Calculated properties

* reaction Rh(MeCp)(chd)(g) + 33/4 O2(g) → Rh(s) + C6H6(g) + 6 CO2(g) + 9/2 H2O(g), chd: 1,3-cyclohexadiene: ωB97M-V with measured sublimation enthalpies (remark: this method missed its lab check) reaction enthalpy at 298 K -36.63 eV
* net deposition reaction WBr5 (g) + 5⁄2 H2O (g) -> W (s) + 5⁄4 O2 (g) + 5 HBr (g): CCSD(T) with measured sublimation enthalpies reaction enthalpy at 298 K 6.50 eV